First-principles data

| Compound | Symmetry | Case | Theory | Remark | Result |
|---|---|---|---|---|---|
| CaPt2AlGa | P4/nmm | - | MS-B86bl | - | mean density of states in a window of roughly ±0.2 eV centred on EF 0.398 states/eV per atom |
| KCN | Cc | 0.5 GPa | HSE06+BSE | - | median energy of optical transitions 9.559 eV |
| Cu2TlAlSe4 | I-42m | - | SevenNet-0 (machine-learned potential) | - | wavenumber of the lowest-lying optical phonon at the Brillouin zone centre (negative if imaginary) 38.74 1/cm |
| La4CuO7 | C2/m | 20 GPa | r2SCAN | - | mean density of states in a window of roughly ±0.4 eV centred on EF 0.056 states/eV per atom |
| C3Se8 | P-1 | 1 GPa | Hartree-Fock | - | calculated lowest direct bandgap 7.814 eV |
| CoNi4Si10 | C2/m | uniaxially strained by -2% along [001] | r2SCAN | - | lattice parameter a 12.54 Å; unit-cell edge length b 3.810 Å; unit-cell parameter c 9.083 Å; crystal density 5.036 g/cm³; nearest-neighbor distance averaged over all atoms 2.285 Å; minimum first-shell distance around Ni 2.282 Å |
| C16H30Si2 | P-1 | at 1.5 GPa | non-SCC DFTB+LJ (tight binding) | doubtful | harmonic average of the effective mass of holes over crystal directions 7.093 m0 |
| Mn2Ga3 | P-3m1 | -3.6% isotropic strain within the (0001) plane | v2-sregTM | - | mean density of states in a window of roughly ±0.2 eV centred on EF 0.649 states/eV per atom; spin polarization ratio near the Fermi energy 24.12 %; largest atomic spin magnetic moment 1.810 μ_B |
| HfW4Si3C8 | P3m1 | +3% isotropic strain within the (0001) plane | r2SCAN | - | mean density of states in a window of roughly ±0.4 eV centred on EF 0.455 states/eV per atom; strain energy per atom 25.61 meV atom⁻¹; mean in-plane stress σ∥ (positive = tensile) 10.55 GPa |
| Fe7Co2 | P-3m1 | - | LDA | - | net magnetic moment μ 2.18 μ_B/atom |
| K2FeFCl4 | P4/mmm | - | rSCAN | not the ground state | largest atomic spin magnetic moment 4.065 μ_B |
| Pd5SnPb | P4/mmm | uniaxially strained by -0.5% along [001] | PBEsol | - | mean density of states in a window of roughly ±0.2 eV centred on EF 0.238 states/eV per atom; strain energy per atom 0.142 meV atom⁻¹; uniaxial normal stress (compression negative) -0.453 GPa |